DFT results

Within PBEsol, Lu,Ta-codoped polar orthorhombic Hf0.5Zr0.5O2 (Pca2₁) with 3.12% Lu and 3.12% Ta on the cation sites (stress-free, one quasi-random Hf15Zr15LuTaO64 cell) (remark: not checked against measurements) is found to have a Hill average of the bulk modulus, KH of 212 GPa and a Hill-averaged shear modulus of 108 GPa.
Within HSE06, Mg,W-codoped polar orthorhombic ZrO2 (Pca2₁) with 3.12% Mg and 3.12% W on the cation sites (stress-free, one quasi-random Zr30MgWO64 cell) (remark: not checked against measurements) is found to have a Hill average of the bulk modulus, KH of 185 GPa and a Hill-averaged shear modulus of 102 GPa.
monoclinic ZrO2 (P21/c) with compensating vacancies on 3.12% of the O sites and 6.25 cat.% Sr successively filling adjacent cation planes perpendicular to the b axis of the polar phase (stress-free, Zr30Sr2O62 cell) was studied in r²SCAN+rVV10 (remark: not checked against measurements), where its Hill average of the bulk modulus, KH equals 149 GPa and its Hill-averaged shear modulus equals 82 GPa.
Within r²SCAN+rVV10, Lu,Nb-codoped polar orthorhombic ZrO2 (Pca2₁) with 3.12% Lu and 3.12% Nb on the cation sites (stress-free, one quasi-random Zr30LuNbO64 cell) (remark: not checked against measurements) is found to have a Hill average of the bulk modulus, KH of 208 GPa and a Hill-averaged shear modulus of 108 GPa.